Calculated properties

Crystal, Symmetry, Method, Remark, Formation energy [eV per atom], lab value
MnSbO₃, R3m, RPBE, doubtful: it includes the strain energy of another functional's geometry, -1.36, -
ZrSi₃O₈, C2, PBEsol, -, -2.94, -
Al₂SeS, R3m, r2SCAN+D3(BJ), doubtful: it includes the strain energy of another functional's geometry, -0.93, -
CdPbO₃, Pm3̄m, MACE-MPA-0 (machine-learned potential), -, -0.60, -
Ge₂SbGaTe₅, P3m1, LDA, -, -0.12, -
CsRbSn₂Cl₆, P4/mmm, PBEsol, -, -1.48, -
RhCoAl₂, P4/mmm, SevenNet-l3i5 (machine-learned potential), -, -0.86, -
Sn2ZnO3, P4/nmm, PBE+D3(BJ), -, -1.25, -
wurtzite CdS, P6₃mc, PBE, -, -0.64, "formation enthalpy = -161.9 kJ/mol (greenockite, 298.15 K)"
CdZn₉, Amm2, SevenNet-0 (machine-learned potential), doubtful: it relaxed to a cell whose proportions differ from the given one's by over 8%, 0.02, -
SrLa, P6̄m2, PBEsol, -, 0.16, -
orthorhombic CoP, -, PBEsol, -, -0.72, "formation enthalpy = -35 kcal/mol, or -0.759 eV/atom (298 K)"